Simulation summary

According to DFT (LDA), ScInN₂ in C2/m (+1.6% uniaxial strain along [001], other dimensions held) has an electron effective mass of 0.14 mₑ.